Compound	System	Method	Remark	Result
InGaZnO4 (amorphous)	O atom (bonded to 2 In and 2 Ga; 2.43 Å from the defect) at interstitial H (charge +1; as a hydroxyl; nearest metals Zn at 2.2 Å, Ga at 2.3 Å, In at 2.4 Å, In at 2.6 Å and Zn at 2.7 Å)	r²SCAN	such values missed their lab check; a learned potential made the glass	¹⁷O NMR quadrupolar coupling parameter C_Q 2.63 MHz; quadrupolar asymmetry 0.02
amorphous In-Ga-Zn oxide (In:Ga:Zn = 3:1:2)	O atom (bonded to 2 In and 2 Zn; 3.07 Å from the defect) at an O vacancy (charge 0; the missing O was bonded to 2 In, 1 Ga and 1 Zn; nearest metals Ga at 1.5 Å, In at 1.9 Å, Zn at 2.0 Å, In at 2.6 Å and Ga at 3.0 Å)	r²SCAN	such values missed their lab check; a learned potential made the glass	¹⁷O NMR quadrupolar coupling parameter C_Q 2.02 MHz; quadrupolar asymmetry 0.86
amorphous Ga-Zn oxide (Ga:Zn = 2:1)	O atom (bonded to 2 Ga and 1 Zn at 1.83 to 1.98 Å) (the lower in coupling of 2 such), defect-free, quenched sample 2	r²SCAN	such values missed their lab check; a learned potential made the glass	¹⁷O NMR quadrupolar coupling parameter C_Q 4.57 MHz; quadrupolar asymmetry 0.27
amorphous In-Ga-Zn-O (In:Ga:Zn = 2:1:3)	O atom (bonded to 2 In, 1 Ga and 1 Zn; 3.06 Å from the defect) at an O vacancy (charge +2; the missing O was bonded to 1 In, 1 Ga and 2 Zn; nearest metals Zn at 2.1 Å, Zn at 2.1 Å, In at 2.4 Å, Ga at 2.6 Å and In at 3.0 Å)	HSE06 on r2SCAN geometries	such values missed their lab check; a learned potential made the glass	¹⁷O NMR quadrupolar coupling parameter C_Q 3.15 MHz
amorphous In-Ga-Zn-O (In:Ga:Zn = 1:3:2)	O atom (bonded to 1 In, 1 Ga and 1 Zn at 1.80 to 2.11 Å), non-defective cell, melt-quench realization 4	r2SCAN with semicore states	such values missed their lab check; a learned potential made the glass	¹⁷O NMR quadrupolar coupling parameter C_Q 5.10 MHz
amorphous In-Ga-Zn-O (In:Ga:Zn = 2:1:1)	O atom (bonded to 3 In and 1 Zn; 2.79 Å from the defect) at interstitial H (charge -1; as H on metal; nearest metals Zn at 1.6 Å, Ga at 1.8 Å, In at 3.0 Å, In at 3.2 Å and Zn at 3.3 Å)	HSE06 on r2SCAN geometries	such values missed their lab check; a learned potential made the glass; usually not the lowest form at this charge	¹⁷O NMR quadrupolar coupling parameter C_Q 2.91 MHz
amorphous In-Ga-Zn-O (In:Ga:Zn = 2:2:1)	O atom (bonded to 2 In and 1 Ga at 1.84 to 2.20 Å), non-defective cell, melt-quench realization 3	r2SCAN with semicore states	such values missed their lab check; a learned potential made the glass	¹⁷O NMR quadrupolar coupling parameter C_Q 5.35 MHz
amorphous In-Ga-Zn-O (In:Ga:Zn = 3:1:1)	O atom (bonded to 3 In and 1 Zn; 3.79 Å from the defect) at interstitial H (charge +1; as a hydroxyl; nearest metals In at 2.4 Å, In at 2.5 Å, In at 2.6 Å, Ga at 3.1 Å and In at 3.1 Å)	HSE06 on r2SCAN geometries	such values missed their lab check; a learned potential made the glass	¹⁷O NMR quadrupolar coupling parameter C_Q 2.00 MHz
amorphous In-Ga-Zn oxide (In:Ga:Zn = 10:1:1)	O atom (bonded to 3 In and 1 Zn at 1.99 to 2.28 Å) (the higher in coupling of 2 such), defect-free, quenched sample 2	LAK on r2SCAN geometries	such values missed their lab check; a learned potential made the glass	¹⁷O NMR quadrupolar coupling parameter C_Q 2.39 MHz
amorphous In-Ga-Zn-O (In:Ga:Zn = 4:2:3)	O atom (bonded to 3 In; 3.48 Å from the defect) at an O vacancy (charge +2; the missing O was bonded to 2 In, 1 Ga and 1 Zn; nearest metals Ga at 2.1 Å, In at 2.4 Å, In at 2.5 Å, Zn at 2.7 Å and In at 3.0 Å)	LAK on r2SCAN geometries	such values missed their lab check; a learned potential made the glass	¹⁷O NMR quadrupolar coupling parameter C_Q 5.17 MHz
amorphous indium-zinc oxide (1:1 In:Zn)	O atom (bonded to 2 In and 2 Zn; 3.16 Å from the defect) at an O vacancy (charge +2; the missing O was bonded to 1 In and 3 Zn; nearest metals Zn at 2.3 Å, Zn at 2.3 Å, Zn at 2.5 Å, In at 2.5 Å and Zn at 3.0 Å)	HSE06 on r2SCAN geometries	such values missed their lab check; a learned potential made the glass	¹⁷O NMR quadrupolar coupling parameter C_Q 3.25 MHz
amorphous indium-gallium oxide (1:5 In:Ga)	O atom (bonded to 3 Ga; 2.64 Å from the defect) at an O vacancy holding one H (charge +1; as H on metal; the missing O was bonded to 3 Ga; nearest metals Ga at 1.9 Å, Ga at 2.1 Å, Ga at 2.3 Å, In at 3.0 Å and Ga at 3.4 Å)	HSE06 on r2SCAN geometries	such values missed their lab check; a learned potential made the glass	¹⁷O NMR quadrupolar coupling parameter C_Q 6.29 MHz
amorphous In-Ga-Zn-O (In:Ga:Zn = 1:2:1)	O atom (bonded to 2 In, 1 Ga and 1 Zn at 1.99 to 2.22 Å), non-defective cell, melt-quench realization 4	r2SCAN with semicore states	such values missed their lab check; a learned potential made the glass	¹⁷O NMR quadrupolar coupling parameter C_Q -2.00 MHz
amorphous In-Ga oxide (In:Ga = 1:1)	O atom (bonded to 3 In and 1 Ga; 3.90 Å from the defect) at an O vacancy holding two H (charge 0; as two H on metals; the missing O was bonded to 1 In and 2 Ga; nearest metals Ga at 1.9 Å, Ga at 2.0 Å, In at 2.2 Å, In at 3.2 Å and Ga at 3.2 Å)	r²SCAN	such values missed their lab check; a learned potential made the glass	¹⁷O NMR quadrupolar coupling parameter C_Q -2.55 MHz; quadrupolar asymmetry 0.29
amorphous In-Ga-Zn oxide (In:Ga:Zn = 3:2:1)	O atom (bonded to 3 In and 1 Ga; 3.94 Å from the defect) at interstitial H (charge +1; as a hydroxyl; nearest metals Ga at 2.4 Å, In at 2.6 Å, Zn at 2.6 Å, Ga at 2.8 Å and In at 3.1 Å)	r²SCAN	such values missed their lab check; a learned potential made the glass	¹⁷O NMR quadrupolar coupling parameter C_Q 2.53 MHz; quadrupolar asymmetry 0.86
amorphous In-Ga-Zn-O (In:Ga:Zn = 2:3:1)	O atom (bonded to 3 Ga at 1.80 to 1.94 Å), non-defective cell, melt-quench realization 2	HSE06 on r2SCAN geometries	such values missed their lab check; a learned potential made the glass	¹⁷O NMR quadrupolar coupling parameter C_Q 5.35 MHz